[LDA] CuPdIn (C2/m) (remark: doubtful: it includes the strain energy of another functional's geometry): heat of formation = -0.23 eV per atom
[HSE06] Ca3CdO4 (Pm-3m) (remark: doubtful: it includes the strain energy of another functional's geometry): heat of formation = -2.52 eV per atom
[r2SCAN+rVV10] TiSi3O8 (Pmmm): heat of formation = -2.99 eV per atom
[PBEsol] Sn2GeSi5 (P3m1): heat of formation = 0.14 eV per atom